DFT results

Q: What does r2SCAN + dilute-defect thermodynamics give for one excess Si atom in orthorhombic PdSi [Pnma] (having replaced one Pd by kick-out, that Pd pushed off its site) (remark: not checked against measurements)?
A: The effective formation energy at low temperature (stoichiometric crystal) is 2.50 eV.

Q: What does r2SCAN give for a Zn atom (bonded to 5 O; 3.19 Å from the defect) at interstitial H (charge +1; as a hydroxyl; nearest metals In at 2.6 Å, In at 2.6 Å, Zn at 2.7 Å, Zn at 2.7 Å and In at 3.0 Å) in amorphous multicomponent oxide with In, Ga and Zn cations in a mole ratio of 5:1:6 (remark: such values missed their lab check; a learned potential made the glass)?
A: The quadrupole coupling C_Q of ⁶⁷Zn is 27.1 MHz and the field-gradient asymmetry η is 0.88.

Task: estimate the r2SCAN+rVV10 on r2SCAN geometries result for the recoil ejection of O from the surface of Si0.5Ge0.5 (100) (2×1) dimer-reconstructed surface, one H per dimer atom, with 6.5 extra O/nm² (O kicked along the outward surface normal, bonded by 1 O-Ge and 1 O-Si bonds, 1.23 Å beneath the topmost atom, 1.22 nm² supercell, T = 0 K) (remark: not checked against measurements).
Answer: frozen-atom removal energy (to take neutral O far away with every atom frozen) 7.98 eV

Q: What does r2SCAN give for diffusion of the pair of substitutional Cl and a vacancy on Si sites along the (110) twin boundary in MnP-type NiSi (remark: not checked against measurements; a path might leave an antisite behind)?
A: The migration barrier (along [001]) is 2.10 eV, the migration barrier (along [1-10]) is 2.10 eV, the migration barrier in the easiest direction minus the bulk's is 0.65 eV and the migration barrier in the easiest direction minus the bulk's, plus the segregation energy is -0.64 eV.

Q: What does rev-vdW-DF2 give for one H_Si substitutional defect in the outermost atomic plane of the C49-TiSi2(021) surface with Si termination (axes a < c < b, H sits at the side of the vacancy, whose formation is included) (remark: this method missed its lab check on pure metals; the real surface would probably be partly covered by its own adatoms)?
A: The substitution energy (H taken from gaseous ½ H2, Si returned to solid Si) is 0.06 eV and the segregation energy (from the like site 5.4 Å deep, negative if this site is favored) is -1.41 eV.

Task: estimate the r2SCAN result for R3m-structured InGaZnO4 with 4.9×10²⁰ F atoms per cubic centimeter in place of 1% of its O atoms (layered host with Ga and Zn in separate planes, neutral periodic dopants, site surrounded by 1 Ga and 3 Zn, undoped r2SCAN lattice kept, Wyckoff site symmetry 3m, no SOC) (remark: the same calculation in HSE06 missed its lab check; another form is close in energy, and other methods may prefer it).
Answer: Fermi level above the valence band edge 2.526 eV, rise of the absorption edge 0.784 eV, optical effective mass of the electrons 0.355 m_e and unscreened plasma energy 1.38 eV

Task: estimate the r2SCAN-D4//ωB97X-D3(BJ) result for the gas-phase dissociative ionization e⁻ + W(C2Me2)(CO)5 → W(C2Me2)(CO)4⁺ + CO + 2 e⁻ (C2Me2: 2-butyne) (remark: not checked against measurements).
Answer: thermochemical threshold energy at 0 K 8.46 eV

Q: What does HSE06 give for the vacancy-Ti pair (v_In–Ti_In) in c-In2O3 (In sites: CN = 6 to O, d_avg = 2.18 Å, and CN = 6 to O, d_avg = 2.19 Å, M = 1 μB (q = +1), 0 μB (q = 0)) (remark: one charge is never the lowest (negative U); such values missed their lab check)?
A: The relaxation energy (charge +1, from the geometry of charge 0) is 1.42 eV, the Huang Rhys factor (charge +1, from the geometry of charge 0) is 42, the effective phonon energy (charge +1, along the +1/0 configuration coordinate) is 31 meV, the relaxation energy (charge 0, from the geometry of charge +1) is 1.46 eV, the Huang Rhys factor (charge 0, from the geometry of charge +1) is 45 and the effective phonon energy (charge 0, along the +1/0 configuration coordinate) is 30 meV.